{"compound": "fluorinated monoclinic HfO2(-111), with 18.3 F per nm²", "system": "surface Hf atom (bonded to 5 F and 2 O, and to Cl of the adsorbate; 1.1 Å below the adsorbate-free surface's top heavy atom) beside intact adsorbed AlCl3, coverage 0.76 per nm²", "method": "PBEsol ΔSCF on r2SCAN+rVV10 geometries", "remark": "its lab check passed, but had no case like this; the surface is metastable, as it has a lower form; its calibration, in a metal, may not carry over; a bond of the surface opens; less sure, as electrons probably drifted into a level that the hole pulls down; less sure for a transition metal in a compound", "core-level Hf 4f7/2 binding energy (from the vacuum level of the adsorbate-free surface, calibrated to one measured line) [eV]": 25.27}